When Rh5In2As [Pbam] is calculated with r²SCAN, the intraband plasma frequency is 2.46 eV, the rms Fermi velocity ⟨v_F²⟩^(1/2) is 2.13 ×10⁵ m/s, the ρλ is 19.3 ×10⁻¹⁶ Ω m², the min. plasma freq. is 2.00 eV, the maximum plasma frequency is 3.12 eV and the ρ0λ along the best axis is 12.7 ×10⁻¹⁶ Ω m². We ran r²SCAN on CaIr4B4 [P4_2/nmc] and found that its intraband plasma frequency is 3.88 eV, its rms Fermi velocity ⟨v_F²⟩^(1/2) is 4.44 ×10⁵ m/s, its ρλ is 15.6 ×10⁻¹⁶ Ω m², its min. plasma freq. is 3.07 eV, its maximum plasma frequency is 4.22 eV and its ρ0λ along the best axis is 13.7 ×10⁻¹⁶ Ω m². When Ca2Ni3ZnAs4 [P-4m2] is calculated with r²SCAN, the intraband plasma frequency is 3.60 eV, the rms Fermi velocity ⟨v_F²⟩^(1/2) is 5.22 ×10⁵ m/s, the ρλ is 20.4 ×10⁻¹⁶ Ω m², the min. plasma freq. is 2.53 eV, the maximum plasma frequency is 4.03 eV and the ρ0λ along the best axis is 16.3 ×10⁻¹⁶ Ω m². We ran r²SCAN on Y3ScNi8 [R3m] and found that its intraband plasma frequency is 2.77 eV, its rms Fermi velocity ⟨v_F²⟩^(1/2) is 3.15 ×10⁵ m/s, its ρλ is 21.9 ×10⁻¹⁶ Ω m², its min. plasma freq. is 2.75 eV, its maximum plasma frequency is 2.78 eV and its ρ0λ along the best axis is 21.7 ×10⁻¹⁶ Ω m². We ran r²SCAN on ZrCrSi [Pnma] and found that its intraband plasma frequency is 2.73 eV, its rms Fermi velocity ⟨v_F²⟩^(1/2) is 2.80 ×10⁵ m/s, its ρλ is 20.4 ×10⁻¹⁶ Ω m², its min. plasma freq. is 1.35 eV, its maximum plasma frequency is 4.28 eV and its ρ0λ along the best axis is 9.11 ×10⁻¹⁶ Ω m². When LaMgAuGe2 [I-4m2] is calculated with r²SCAN, the intraband plasma frequency is 3.55 eV, the rms Fermi velocity ⟨v_F²⟩^(1/2) is 4.29 ×10⁵ m/s, the ρλ is 19.0 ×10⁻¹⁶ Ω m², the min. plasma freq. is 3.07 eV, the maximum plasma frequency is 4.34 eV and the ρ0λ along the best axis is 11.9 ×10⁻¹⁶ Ω m². We ran r²SCAN on Hf2Pd4Cu3 [C2/m] and found that its intraband plasma frequency is 3.64 eV, its rms Fermi velocity ⟨v_F²⟩^(1/2) is 4.16 ×10⁵ m/s, its ρλ is 16.8 ×10⁻¹⁶ Ω m², its min. plasma freq. is 2.97 eV, its maximum plasma frequency is 4.30 eV and its ρ0λ along the best axis is 12.3 ×10⁻¹⁶ Ω m². We ran r²SCAN on MoCr4Pt [F-43m] and found that its intraband plasma frequency is 3.59 eV, its rms Fermi velocity ⟨v_F²⟩^(1/2) is 2.43 ×10⁵ m/s and its ρλ is 10.4 ×10⁻¹⁶ Ω m².